| formula | symmetry | case | functional | E$_{vac}$ − E$_{CBM}$ [eV] |
|---|---|---|---|---|
| LaSF(11-20) surface | P-6m2 | 8.2 Å film | vdW-DF-cx | 3.40 |
| SrCaSn | - | (110) film, about 11 Å thick | HSE | 2.60 |
| Tl$_{2}$Pd$_{3}$Se$_{4}$(110) surface | Fmmm | 10.8 Å film | r²SCAN | 4.71 |
| MgCd$_{2}$S$_{3}$(010) surface | Immm | 10.7 Å film | r²SCAN+rVV10 | 4.10 |